Calculated properties

compound  symmetry  method  remark  highest optical phonon frequency at Γ [1/cm]
orthorhombic TiNbO4  Pmma  MACE-MPA-0 (machine-learned potential)  without LO-TO splitting  643
tetragonal RuNi2Al3  P4/mmm  GGA-PBEsol  without LO-TO splitting  379
tetragonal Ni2CuIn  I-4m2  GGA-PBEsol  without LO-TO splitting  245
hexagonal Mg2RuGa  P6_3/mmc  GGA-PBEsol  without LO-TO splitting  312
monoclinic Tl2WCl4Br2  C2/m  r²SCAN  without LO-TO splitting  341
orthorhombic TiMn2Pt3  Cmmm  r²SCAN  not the ground state; doubtful; without LO-TO splitting  278
tetragonal Cr4Al  I4/m  PET-OMat-S (machine-learned potential)  without LO-TO splitting  387
trigonal KLiHgF6  P312  PET-MAD-S 1.6 (machine-learned potential)  without LO-TO splitting  467
tetragonal TaMo2  P4/mmm  GGA-PBEsol  without LO-TO splitting  258
trigonal ordered Rb0.5K0.5AgTe  P-3m1  GGA-PBEsol  without LO-TO splitting  144
monoclinic Zr2TaSnSe8  Pm  rVV10  without LO-TO splitting  235
monoclinic ordered Hg0.5Zn0.5S0.75Se0.25  Cm  SevenNet-0 (machine-learned potential)  without LO-TO splitting  272
tetragonal Ti2MoFe  P4/mmm  GGA-PBEsol  without LO-TO splitting  327
AgPb2ClBr4  C2/m  MACE-MPA-0+D3(BJ) (machine-learned potential)  without LO-TO splitting  171
orthorhombic Mg2YAu  Cmcm  GGA-PBEsol  without LO-TO splitting  266
tetragonal Sr2TiPtO6  I4/m  GGA-PBEsol  without LO-TO splitting  796